[DFT (PBEsol)] amorphous SiO2 with a surface OH density of 4.1 nm⁻², band of the torsion of OH bonded to Si (one mode per cell) at the reacting site before the step O-H* + O-SiMe2(NMe2)* → (O)2SiMe2* + HNMe2 (earlier: SiMe2(NMe2)2 binds at O-H and loses NMe2 as HNMe2), simulation cell of 1.5 nm² (remark: not checked against measurements; one small patch, and a learned potential made the glass): infrared band strength per cell for out-of-plane polarisation = 1.3 km/mol
[DFT (PBEsol)] otherwise H-passivated (110) surface of Si, band of the Si-Si stretch of SiH2 bonded to two Si (mixed with the Si-Si stretch of SiH3 bonded to Si; motion of the slab's own bonds; one mode per cell) at the reacting site before the step Si2H5* → SiH* + SiH4(g) (at two bonded surface atoms (Si-Si2H5 and Si-H)), simulation cell of 1.3 nm² (remark: not checked against measurements; less sure, as it couples to atoms that were held; rough, from few k-points): IIR per cell (in-plane, x + y) = 11 km/mol